[PBEsol] MgPb4SnSe4S2 [#10] (remark: doubtful: it includes the strain energy of another functional's geometry): energy of mixing from MgPb4SnS6 and MgPb4SnSe6 in the P2/m structure = 8.594 meV/atom
[LDA] MgPb4SnSe2S4 [#6]: energy of mixing from MgPb4SnS6 and MgPb4SnSe6 in the P2/m structure = 5.679 meV/atom